Simulation summary

Within r²SCAN, Zn₁₂InHfTi₄O₇N₁₁ in Pc is found to have a formation energy from the elements of -1.22 eV per atom.

a (001)-oriented YSn₃ surface in Amm2 was studied in r²SCAN (remark: on the first side of (001), N next to Sn and Y, H to Y), where its r²SCAN co-adsorption energy of adjacent NH₃ fragments equals -0.28 eV.